At the r2SCAN+rVV10 level, an Ag_Pd center in SnCuNiPd in #47 (12.5% Ag doping) shows a DOS near EF (about ±0.4 eV) of 0.424 states/eV per atom.

At the r²SCAN level, IrLaSr in #11 shows a DOS near EF (about ±0.4 eV) of 0.545 states/eV per atom.